Calculated properties

We ran WC on ZrCoGe (space group Pnma) and found that its N(E) within ~0.4 eV of EF is 0.723 states/eV per atom.